{"formula": "(101) surface of α-cristobalite SiO2 with 4.9 Q³ silanols/nm²", "case": "band of the bend of OH bonded to Hf and Si (one mode per cell) at the reacting site after the step O-HfCl3* + HCOOH → O-HfCl2(O2CH)* + HCl (earlier: HfCl4 binds at O-H and loses Cl as HCl), lateral cell size 1.6 nm²", "xc": "rev-vdW-DF2", "remark": "such values missed their lab check in r2SCAN+rVV10; the product may have lower forms", "harmonic wavenumber [cm-1]": 1105}